DFT results

According to r2SCAN+rVV10, a ferroelectric o-phase (Pca21) HfO2 (001) layer between two grounded Mo (110) contacts (8 cation planes thick, bcc Mo strained to fit the film, abrupt single-domain model, polarization counted from cubic fluorite, with 1/2 H added for each outermost cation at its top interface) (remark: not checked against measurements; such voltages were far off in lab checks, mostly with the wrong sign) has a built-in bias from the top-minus-bottom electron barrier difference at zero electric displacement of -0.11 V.

According to PBEsol on r2SCAN+rVV10 geometries, (0001)-oriented wurtzite-type AlN between Ru(0001) electrodes at zero bias (8 cation planes thick, hcp Ru strained to fit the film, abrupt single-domain model, with 1/3 N removed for each outermost cation at its top interface) (remark: not checked against measurements; a band edge may be pinned at the Fermi level; such voltages were far off in lab checks, mostly with the wrong sign) has a built-in bias from the top-minus-bottom electron barrier difference at zero electric displacement of -1.56 V.

At the PBEsol on r2SCAN+rVV10 geometries level, a ferroelectric o-phase (Pca21) Hf0.5Zr0.5O2 (001) layer between two grounded W (110) contacts (8 cation planes thick, ordered alloy, bcc W strained to fit the film, single domain, polarization counted from cubic fluorite, with Ge in place of all the outermost cations at its top interface) (remark: not checked against measurements; an interface reacted; such voltages were far off in lab checks, mostly with the wrong sign) shows a built-in bias from the top-minus-bottom electron barrier difference at zero electric displacement of 0.31 V.

According to r2SCAN+rVV10, FE Hf0.5Zr0.5O2(111) (Pca2_1) between (111)-oriented iridium plates with no voltage across them (6 cation planes thick, ordered alloy, fcc Ir strained to fit the film, abrupt single-domain model, polarization counted from cubic fluorite, with 1/2 O added for each outermost cation at its top interface) (remark: not checked against measurements; such voltages were far off in lab checks, mostly with the wrong sign) has a built-in bias from the top-minus-bottom electron barrier difference at zero electric displacement of 0.54 V.

At the PBEsol on r2SCAN+rVV10 geometries level, a ferroelectric o-phase (Pca21) Hf0.5Zr0.5O2 (001) layer between two grounded Ti-terminated TiN (111) contacts (8 cation planes thick, ordered alloy, rock-salt TiN strained to fit the film, abrupt single-domain model, polarization counted from cubic fluorite, with 1/6 O added for each outermost cation at its top interface) (remark: not checked against measurements; sensitive to spin; such voltages were far off in lab checks, mostly with the wrong sign) shows a built-in bias from the top-minus-bottom electron barrier difference at zero electric displacement of 0.13 V.

According to LDA on r2SCAN+rVV10 geometries, a short-circuited Mo(110)/wurtzite Al0.67Sc0.33N(0001)/Mo(110) capacitor (8 cation planes thick, ordered alloy with zigzag chains of the rarer cation, bcc Mo strained to fit the film, single domain, with Si in place of all the outermost cations at its top interface) (remark: not checked against measurements; an interface reacted; such voltages were far off in lab checks, mostly with the wrong sign) has a built-in bias from the top-minus-bottom electron barrier difference at zero electric displacement of 0.17 V.

According to r2SCAN+rVV10, a ferroelectric o-phase (Pca21) Hf0.5Zr0.5O2 (001) layer between two grounded Mo (110) contacts (8 cation planes thick, ordered alloy, bcc Mo strained to fit the film, abrupt single-domain model, polarization counted from cubic fluorite, with Zr in place of all the outermost cations at its top interface) (remark: not checked against measurements; such voltages were far off in lab checks, mostly with the wrong sign) has a built-in bias from the top-minus-bottom electron barrier difference at zero electric displacement of 0.40 V.

At the RPBE on r2SCAN+rVV10 geometries level, a short-circuited Pt(111)/wurtzite AlN(0001)/Pt(111) capacitor (8 cation planes thick, fcc Pt strained to fit the film, abrupt single-domain model, with 1/3 N removed for each outermost cation at its top interface) (remark: not checked against measurements; an electrode reconstructed; such voltages were far off in lab checks, mostly with the wrong sign) shows a built-in bias from the top-minus-bottom electron barrier difference at zero electric displacement of -1.19 V.

At the r2SCAN+rVV10 level, a ferroelectric o-phase (Pca21) ZrO2 (001) layer between two grounded Ti-terminated TiN (111) contacts (8 cation planes thick, rock-salt TiN strained to fit the film, abrupt single-domain model, polarization counted from cubic fluorite, with 1/2 O removed and 1/2 F added for each outermost cation at its top interface) (remark: not checked against measurements; a band edge is near the Fermi level in r2SCAN+rVV10, so carriers may spill into the film; electrons in the film probably pin an interface's barrier; such voltages were far off in lab checks, mostly with the wrong sign) shows a built-in bias from the top-minus-bottom electron barrier difference at zero electric displacement of 0.18 V.